Simulation summary

Formula  Space group  Method  Theoretical energy gap [eV]
intermetallic Cu$_{2}$ZnAl  P3m1, #156  PBEsol  0.00
Gd$_{8}$Sc$_{8}$W$_{7}$TeO$_{48}$  P1, #1  HSE06  4.82